Computed values

DFT-PBE predicts that mercury selenide (#152) (on the lattice of HgS) has a DOS within ~0.4 eV of EF of 0.344 states/eV per atom. DFT-r2SCAN gives ordered NbAs0.5P0.5 (#8) (-3% uniaxial strain along [100]) a DOS within ~0.4 eV of EF of 0.238 states/eV per atom, a strain energy per atom of 10.22 meV/atom and a uniaxial stress (tension positive) of -6.468 GPa. DFT-PBEsol gives ordered Sn0.25Ge0.375Si0.375 (#8) (-2.4% uniaxial strain along [100]) a DOS within ~0.4 eV of EF of 0.072 states/eV per atom, a strain energy per atom of 5.287 meV/atom and a uniaxial stress (tension positive) of -2.925 GPa. DFT-r2SCAN predicts that cubic barium ruthenate has a DOS within ~0.4 eV of EF of 0.291 states/eV per atom, a spin polarization near the Fermi level of -42.73 % and a largest single-site spin moment (m_max) of 1.638 μ_B.